DFT results

## HNMe2 adsorbed on hydroxylated α-Al2O3(0001), with 15.3 bridging OH per nm², intact molecule, surface coverage 0.73 nm^-2
RPA+rSE@PBEsol//r2SCAN+rVV10 results
remark: not checked against measurements
adsorption energy, defined as E(adsorbate/surface) − E(surface) − E(free adsorbate): -0.58 eV

## amorphous InGaZnO₄ quenched at 270 K/ps, O atom (bonded to 1 In, 1 Ga and 1 Zn; to 2 In, 1 Ga and 1 Zn without the defect; 3.21 Å from the defect) at interstitial H (charge +1; as a hydroxyl; nearest metals Zn at 2.6 Å, Zn at 2.6 Å, Zn at 2.7 Å, In at 2.9 Å and Ga at 3.1 Å)
r²SCAN results
remark: such values missed their lab check; a learned potential made the glass
NQCC C_Q for ¹⁷O: 2.85 MHz
quadrupolar asymmetry parameter ηQ: 0.82

## Al1 N2 Ti1 (space group I4₁/amd, tetragonal), Mn diffusion via vacancies, ordered alloy, substitutional on the N site, paired with a N vacancy
r²SCAN results
remark: this method missed its lab check; a lower path may be missing
Ea for diffusion at constant cv: 2.38 eV

## antiparallel bilayer of H-WTe2 on H-MoTe2 with its upper layer shifted 5/12 of the cell's long diagonal from AbA AcA stacking, sites lettered from the bottom, anions in capitals, strained to a common lattice, AbA BaB is at 1/3
r2SCAN+rVV10 results
remark: not checked against measurements
energy measured from that of the AbA BaB registry: 15.67 meV per unit cell
d_int (distance between the layers' facing atomic planes): 3.617 Å
potential step ΔV (upper minus lower vacuum): 34.6 mV

## bare Pnma-NiSi(010) (shortest cell edge along b), C atom (bonded to 2 H, C and S) of intact adsorbed EtSH, adsorbed at an areal density of 0.89/nm²
PBEsol ΔSCF on r2SCAN+rVV10 geometries results
remark: not checked against measurements; the thin slab distorts; the surface is metastable, as it has a lower form; at best metastable, as a reacted form is lower
core-level C 1s binding-energy shift (relative to C bonded to 2 H, C and S in gaseous EtSH, after adding the adsorbate-free surface's work function): -1.33 eV

## unimolecular decomposition of BH(AsH₃)(g) to B(AsH₃)(g) and H(g)
PBE0-D3(BJ)//ωB97X-D3(BJ) results
remark: not checked against measurements; a ground state's spin is unsure; a species has a lower, rearranged form; the neutral has a lower form
bond dissociation energy D_0: 3.71 eV

## the reaction hfac* + H2O2* → Hhfac* + OOH* on Rh(111), Hhfac: hexafluoroacetylacetone (enol), hfac: hexafluoroacetylacetonate
RPBE//rev-vdW-DF2 results
remark: not checked against measurements; a bond is so stretched that an adsorbate may be little more than its pieces
reaction energy at infinite separation of the adsorbed species: -0.09 eV

## formation of cyclo[CH₂CHCHCHCHCH]* and H* from 1,3-cyclohexadiene adsorbed on Ni(111), chd: 1,3-cyclohexadiene
RPBE//rev-vdW-DF2 results
remark: not checked against measurements
reaction energy at infinite separation of the adsorbed species: -0.35 eV

## the gas-phase reaction Si(OCH3)3(CH2CH2CH3) + Si(NH2)4 → Si(NH2)(OCH3)2(CH2CH2CH3) + Si(NH2)3(OCH3), second reactant: a molecular model of an amino group; surface modeled: silicon nitride
ωB97M-V//ωB97X-D3(BJ) results
remark: not checked against measurements; a lower saddle may exist
relative enthalpy ΔH of the singlet TS in step 2 of 2 at 298 K (separated reactants as zero): 67.6 kJ/mol

## aminated monoclinic HfO2(001), with 3.8 bridging NH2 and 3.8 bridging OH per nm², after replacing 2.8 NH2 per nm² by Cl, 1.05 nm² cell
r2SCAN+rVV10 results
remark: a rebuilt layer, which a real surface needn't reach; the starting surface has a lower form
Ev of the slab relative to E_vac: -7.19 eV
absolute conduction band edge energy of the slab (vacuum scale): -3.01 eV

## amorphous indium gallium oxide (In:Ga = 1:1 in atomic ratio) with interstitial hydrogen
HSE06 results
remark: a learned potential made the glass; not checked against measurements; the RPA puts such levels lower in energy
SD over samples of ε(+1/-1) (most stable site for each charge, hydride only at q = -1): 0.08 eV

## N at the coincidence interface between Rh(111) and N-terminated TiN(111), A = 1.00 nm² per solute, coincidence lattice of 16:13 surface meshes, azimuthal rotation 13.9°, TiN strained by -0.4% and -0.4%
r²SCAN results
remark: not checked against measurements; an idealized interface, with no sites tried inside the TiN
min E_seg vs. interstitial solute in bulk Rh (E_seg < 0: segregation favored): -0.44 eV

## Ce-substituted perovskite SrTiO₃ (1 Ce on Ti sites per 8 formula units), stress-free, space group R3, pseudocubic axes a ≤ b ≤ c
r2SCAN+rVV10 results
remark: not checked against measurements; omits the quantum motion that keeps real SrTiO3 non-polar; includes local shifts around the defects
mean polar displacement Δ_Ti along a: 0.101 Å
average Ti polar off-centering along b: 0.101 Å
mean polar off-centring of titanium along the c axis: 0.101 Å

## interstitial Pd in amorphous TiN, seeded in the largest open-volume sites and relaxed, site-averaged
PBEsol on r2SCAN geometries results
remark: the same calculation in r2SCAN missed its lab check; a learned potential made the glass; the glass settled further at some sites; single hops understate the barrier to diffusion
smallest single-jump activation barrier: 2.28 eV
E_sol at the TS of the minimum-barrier hop (vs. bulk Pd): 2.11 eV

## bare Cu(111), (cyclopentadienyl)tris(dimethylamido)hafnium adsorbed on a full inhibitor layer of trichloro(propyl)silane (bound by Si(nPr)Cl3 → SiC3H7Cl2* + Cl*; 2.0 per nm²), 1.48 nm² cell
transition-state theory on rev-vdW-DF2//r2SCAN+rVV10 results
remark: not checked against measurements; with estimated vibrations
Arrhenius activation energy for molecular desorption (250 °C): 0.63 eV
log10 k_des (k_des in s⁻¹) for desorption of the intact molecule at 150 °C: 11.5
log10 k_des (k_des in s⁻¹) for desorption of the intact molecule at 250 °C: 13.0

## CH₃C(CH)CHC(CH₂)CH₃ + O → CH₃C(C)CHC(CH₂)CH₃ + OH reaction with all species adsorbed on Ru(0001)
r2SCAN+rVV10//rev-vdW-DF2 results
remark: the same calculation in rev-vdW-DF2 missed its lab check
Ea relative to separately adsorbed reactants: 1.53 eV

## ceria (cerium dioxide) (space group Fm3̄m, cubic), Nᵢ, chemical potentials referenced to the elemental phases
r2SCAN with HSE06 band edges results
remark: a lower state may be missing; not checked against measurements
energy of defect formation with the Fermi level at the gap centre: 3.67 eV
thermodynamically stable charge state at EF = E_VBM + Eg/2: 1 e

## sinoite (disilicon dinitride oxide), C_N-V_O associate, charge 0, spin 1/2, about C1 symmetry, nucleus: O with 2 Si at 1.63 Å, 2.89 Å from the atom with the most spin
r2SCAN on HSE06 geometries results
eQV_zz/h at the ¹⁷O nucleus: -5.23 MHz
spin density integrated over the atom's Voronoi cell: 0.017 electrons

## Ge1 Lu1 Pt1 (space group Pnma, orthorhombic), after r2SCAN structural relaxation, unit cell with b < a < c
r2SCAN with spin–orbit coupling results
resistivity–mean free path product for transport along a, constant-λ approximation: 24.3 ×10⁻¹⁶ Ω m²
ρ₀λ product along b (constant mean free path approximation): 11.5 ×10⁻¹⁶ Ω m²
resistivity–mean free path product for transport along c, constant-λ approximation: 29.1 ×10⁻¹⁶ Ω m²
ρλ product (constant mean free path, from the direction-averaged conductivity): 18.5 ×10⁻¹⁶ Ω m²

## B-tantala, Nᵢ
HSE06 results
remark: a lower state may be missing; the host's gap is unsure; this method missed its lab check
(-/0) CTL above the VBM: 3.05 eV
(-/0) CTL below the CBM: 1.71 eV
(3-/-) CTL above the VBM: 3.78 eV
(3-/-) CTL below the CBM: 0.98 eV

## ferroelectric orthorhombic (Pca2_1) Hf₀.₅Zr₀.₅O₂(001) sandwiched between RhAl(110) electrodes under short-circuit conditions, 8 cation planes thick, ordered alloy, CsCl-type RhAl strained to fit the film, abrupt single-domain model, polarization counted from cubic fluorite, at the interface that the polarization points away from
r2SCAN+rVV10 results
remark: not checked against measurements
areal density of Hf(film)–Al(electrode) contacts: 3.8 per nm²
minimum distance between Hf in the film and Al in the electrode: 2.89 Å
average Hf(film)–Al(electrode) contact distance: 3.16 Å
areal density of Zr(film)–Al(electrode) contacts: 3.8 per nm²
minimum distance between Zr in the film and Al in the electrode: 2.99 Å
average Zr(film)–Al(electrode) contact distance: 3.19 Å

## zincblende boron phosphide (space group F4̄3m, cubic), Sb_B, charge state +2, free-carrier scattering neglected, defect concentration 1 × 10²⁰ cm⁻³, T = 300 K, RTA
HSE06 (partly with r2SCAN force constants) + T-matrix and Boltzmann transport results
remark: the same calculation in r2SCAN missed its lab check on dopants that give free carriers; from a small supercell, whose images affect the defect strongly
phonon frequency at 50% thermal conductivity accumulation: 6.1 THz
phonon mean free path at 50% cumulative thermal conductivity: 95 nm

## GaAs (space group F-43m), ordered alloy with Al on 1 of 4 Ga sites, neutral Ga3AlAs4 cell of symmetry P-43m, in shear on (111) along [11-2], other stresses relaxed
r²SCAN results
E_strain at shear strain γ = 21%: 96.0 meV/atom
E_strain at shear strain γ = 24.5%: 125.2 meV/atom
E_strain at shear strain γ = 28%: 156.3 meV/atom
E_strain at shear strain γ = 31.5%: 188.8 meV/atom
E_strain at shear strain γ = 35%: 222.2 meV/atom
E_strain at shear strain γ = 38.5%: 255.5 meV/atom

## one Cu atom on free-standing single-layer trigonal-prismatic (1H) MoS₂ with one top-face S vacancy, at 4% biaxial tensile strain, activated state for permeation through the membrane
r2SCAN+rVV10 results
remark: the top is a crossing of two electronic states
energy required to deform the sheet: 2.70 eV

## titanium trialuminide (space group I4/mmm, tetragonal), chlorine trapped by the aluminum vacancy, energetically preferred site on the aluminum sublattice, chlorine adjacent to 4 Ti and 8 Al
PBEsol on rescaled r2SCAN geometries results
remark: not checked against measurements
ZPE-uncorrected E_bind(Cl_i–vacancy) with attraction taken as positive: 4.82 eV
trapping energy of interstitial chlorine at the vacancy (positive if trapping is favourable, including r2SCAN zero-point energy): 4.84 eV

## gas-phase dissociative ionization e⁻ + AlH2(nBu) → AlH2 + nBu⁺ (rearranged) + 2 e⁻
r2SCAN-D4//ωB97X-D3(BJ) results
remark: not checked against measurements
reaction threshold energy from thermochemistry at 0 K: 10.14 eV

## the aqueous cleavage of the Si-F bond of Si(OSiH3)(OH)2-F (a cluster model of fluorinated SiO2) by acid hydrolysis with H3O⁺, 3 further explicit waters, etchant at 1 mol/L, associative path
r2SCAN-D4/SMD//B3LYP-D4 results
remark: this method missed its lab check; probably too high, as the hydronium must stay beside the bond
Gibbs free energy of the product complex relative to the separated reactants at 25 °C: 55.7 kJ/mol

## 3C-silicon carbide (space group F4̄3m, cubic), Zn_C
HSE06 results
nearest-neighbour distance dNN of Zn (neighbour: C), charge +4: 2.13 Å
zinc displacement from the lattice site in the +4 charge state: 1.31 Å
nearest-neighbour distance dNN of Zn (neighbour: Si), charge +2: 2.21 Å
zinc displacement from the lattice site in the +2 charge state: 0.16 Å
nearest-neighbour distance dNN of Zn (neighbour: Si), charge +1: 2.21 Å
zinc displacement from the lattice site in the +1 charge state: 0.01 Å

## W (110), bare, reaction Hf(NMe2)4 → C8H23HfN4* + H* (by C-H scission; Hf(NMe2)4 = tetrakis(dimethylamido)hafnium) at a full inhibitor layer of 3-hexyne (bound by hexyne → C6H9* + ½ H2; 3.4 per nm²), less one molecule per cell,, supercell area of 1.48 nm²
r2SCAN+rVV10 results
remark: not checked against measurements
apparent barrier (transition state vs. separated reactants): -0.18 eV
ETS − EIS, with the adsorbed state as initial state (IS): 0.71 eV
transition-state destabilization by the inhibitor (positive if raised), inhibited minus uninhibited surface at their respective best sites: 3.44 eV
ΔE_rxn (separated reactants → adsorbed products): -0.93 eV

## gaseous AlBrI⁺, singlet, cation of: bromoiodoaluminium
ωB97X-D3(BJ) results
interatomic distance d(Al-Br): 2.145 Å
interatomic distance d(Al-I): 2.333 Å
Br–Al–I angle: 180 degrees

## gas-phase dissociation Rh(NMe2)3⁺ → Rh(NMe2)2⁺ + NMe2
ωB97M-V//ωB97X-D3(BJ) results
remark: not checked against measurements; the double hybrid and the other functionals disagree; a structure keeps a stray imaginary mode; a ground state's spin is unsure; spin-contaminated
fragmentation energy at 0 K: 2.20 eV

## amorphous oxide of Ga and Zn in the atomic ratio 2:1, H atom (neighbours Ga at 1.69 Å (which has 4 O), Ga at 1.76 Å (5 O); nearest O at 2.45 and 2.46 Å) at interstitial H (charge -1; as H on metal; nearest metals Ga at 1.7 Å, Ga at 1.8 Å, Ga at 3.2 Å, Ga at 3.3 Å and Ga at 3.6 Å)
HSE06 on r2SCAN geometries results
remark: such values missed their lab check, which had only other elements; a learned potential made the glass; usually not the lowest form at this charge; includes a lasting rearrangement of the glass
²H quadrupolar coupling constant (C_Q): 0.056 MHz
quadrupolar asymmetry parameter ηQ: 0.62